Calculated properties

Formula	Space group	Method	Result
K4Mo2O6S2·3H2O	C2/c, monoclinic	r2SCAN	one-dimensional rms displacement of K atoms at 0 K 0.067 Å; one-dimensional rms displacement of Mo atoms at 0 K 0.044 Å; one-dimensional rms displacement of O atoms at 0 K 0.078 Å; one-dimensional rms displacement of H atoms at 0 K 0.149 Å; one-dimensional rms displacement of S atoms at 0 K 0.067 Å
Mn4Al13Si4	F-43m, cubic	r2SCAN	one-dimensional rms displacement of Mn atoms at 0 K 0.038 Å; one-dimensional rms displacement of Al atoms at 0 K 0.054 Å; one-dimensional rms displacement of Si atoms at 0 K 0.048 Å
Sr3Mn2FeO9	P-3m1, trigonal	r²SCAN+U	one-dimensional rms displacement of Sr atoms at 0 K 0.039 Å; one-dimensional rms displacement of Mn atoms at 0 K 0.034 Å; one-dimensional rms displacement of Fe atoms at 0 K 0.037 Å; one-dimensional rms displacement of O atoms at 0 K 0.058 Å
Mg2GaPN4	Pmn2_1, orthorhombic	r2SCAN	one-dimensional rms displacement of Mg atoms at 0 K 0.048 Å; one-dimensional rms displacement of Ga atoms at 0 K 0.036 Å; one-dimensional rms displacement of P atoms at 0 K 0.037 Å; one-dimensional rms displacement of N atoms at 0 K 0.050 Å
Li3LaTe3	R-3, rhombohedral	r²SCAN+rVV10	one-dimensional rms displacement of Li atoms at 0 K 0.097 Å; one-dimensional rms displacement of La atoms at 0 K 0.039 Å; one-dimensional rms displacement of Te atoms at 0 K 0.043 Å
β-HfNBr	R-3m, rhombohedral	r²SCAN+rVV10	one-dimensional rms displacement of Hf atoms at 0 K 0.028 Å; one-dimensional rms displacement of N atoms at 0 K 0.049 Å; one-dimensional rms displacement of Br atoms at 0 K 0.042 Å
Nd2Fe2O3Se2	I4/mmm	r2SCAN	one-dimensional rms displacement of Nd atoms at 0 K 0.033 Å; one-dimensional rms displacement of Fe atoms at 0 K 0.049 Å; one-dimensional rms displacement of O atoms at 0 K 0.058 Å; one-dimensional rms displacement of Se atoms at 0 K 0.043 Å
MnRh2S4	Fd-3m, cubic	r2SCAN	one-dimensional rms displacement of Mn atoms at 0 K 0.045 Å; one-dimensional rms displacement of Rh atoms at 0 K 0.032 Å; one-dimensional rms displacement of S atoms at 0 K 0.046 Å
AgAlSiSe4	I-4, tetragonal	r²SCAN+rVV10	one-dimensional rms displacement of Ag atoms at 0 K 0.051 Å; one-dimensional rms displacement of Al atoms at 0 K 0.054 Å; one-dimensional rms displacement of Si atoms at 0 K 0.049 Å; one-dimensional rms displacement of Se atoms at 0 K 0.045 Å
ZrWO4	I4_1/amd, tetragonal	r²SCAN+U	one-dimensional rms displacement of Zr atoms at 0 K 0.032 Å; one-dimensional rms displacement of W atoms at 0 K 0.025 Å; one-dimensional rms displacement of O atoms at 0 K 0.050 Å
diamond-cubic Ge	Fd-3m	r2SCAN	one-dimensional rms displacement of Ge atoms at 0 K 0.040 Å
MoPt2-type VPt2	-	r2SCAN	one-dimensional rms displacement of V atoms at 0 K 0.041 Å; one-dimensional rms displacement of Pt atoms at 0 K 0.028 Å
Ba2GeO4	P2_1/m, monoclinic	r2SCAN	one-dimensional rms displacement of Ba atoms at 0 K 0.041 Å; one-dimensional rms displacement of Ge atoms at 0 K 0.040 Å; one-dimensional rms displacement of O atoms at 0 K 0.067 Å
ZnGaSnSb3	Imm2, orthorhombic	r²SCAN+rVV10	one-dimensional rms displacement of Zn atoms at 0 K 0.050 Å; one-dimensional rms displacement of Ga atoms at 0 K 0.047 Å; one-dimensional rms displacement of Sn atoms at 0 K 0.041 Å; one-dimensional rms displacement of Sb atoms at 0 K 0.040 Å
Ba3Pt2O9	R-3c, rhombohedral	r2SCAN	one-dimensional rms displacement of Ba atoms at 0 K 0.039 Å; one-dimensional rms displacement of Pt atoms at 0 K 0.028 Å; one-dimensional rms displacement of O atoms at 0 K 0.061 Å
Rb2PdH4	P4_2/mnm, tetragonal	r2SCAN	one-dimensional rms displacement of Rb atoms at 0 K 0.058 Å; one-dimensional rms displacement of Pd atoms at 0 K 0.049 Å; one-dimensional rms displacement of H atoms at 0 K 0.156 Å
KBiW2O8	C2/c, monoclinic	r2SCAN	one-dimensional rms displacement of K atoms at 0 K 0.065 Å; one-dimensional rms displacement of Bi atoms at 0 K 0.033 Å; one-dimensional rms displacement of W atoms at 0 K 0.029 Å; one-dimensional rms displacement of O atoms at 0 K 0.060 Å
AgZnFeF6	P-31c	r²SCAN+U	one-dimensional rms displacement of Ag atoms at 0 K 0.048 Å; one-dimensional rms displacement of Zn atoms at 0 K 0.048 Å; one-dimensional rms displacement of Fe atoms at 0 K 0.045 Å; one-dimensional rms displacement of F atoms at 0 K 0.068 Å
AgIn5S8	F-43m	r2SCAN	one-dimensional rms displacement of Ag atoms at 0 K 0.049 Å; one-dimensional rms displacement of In atoms at 0 K 0.042 Å; one-dimensional rms displacement of S atoms at 0 K 0.052 Å
double perovskite Ca2NiWO6	-	r²SCAN+U	one-dimensional rms displacement of Ca atoms at 0 K 0.048 Å; one-dimensional rms displacement of Ni atoms at 0 K 0.038 Å; one-dimensional rms displacement of W atoms at 0 K 0.026 Å; one-dimensional rms displacement of O atoms at 0 K 0.055 Å
Ca(HSeO3)2·H2O	P-1	r2SCAN	one-dimensional rms displacement of Ca atoms at 0 K 0.049 Å; one-dimensional rms displacement of H atoms at 0 K 0.134 Å; one-dimensional rms displacement of Se atoms at 0 K 0.043 Å; one-dimensional rms displacement of O atoms at 0 K 0.069 Å
CsEuSiS4	P212121	r²SCAN+rVV10	one-dimensional rms displacement of Cs atoms at 0 K 0.052 Å; one-dimensional rms displacement of Eu atoms at 0 K 0.039 Å; one-dimensional rms displacement of Si atoms at 0 K 0.050 Å; one-dimensional rms displacement of S atoms at 0 K 0.056 Å
Sr2CuFeO3S	P4/nmm	r2SCAN	one-dimensional rms displacement of Sr atoms at 0 K 0.039 Å; one-dimensional rms displacement of Cu atoms at 0 K 0.056 Å; one-dimensional rms displacement of Fe atoms at 0 K 0.038 Å; one-dimensional rms displacement of O atoms at 0 K 0.060 Å; one-dimensional rms displacement of S atoms at 0 K 0.051 Å
Dy3Ni6Ga2	Im-3m	r2SCAN	one-dimensional rms displacement of Dy atoms at 0 K 0.033 Å; one-dimensional rms displacement of Ni atoms at 0 K 0.044 Å; one-dimensional rms displacement of Ga atoms at 0 K 0.041 Å